Computed values

ScMgPt2 (Cmmm)
functional: DFT (r2SCAN)
D(E$_F$): 0.42 per eV per atom

orthorhombic MgNa$_2$Se$_2$ (Ibam, no. 72)
functional: r2SCAN+rVV10
splitting of the top two valence bands: 0.04 eV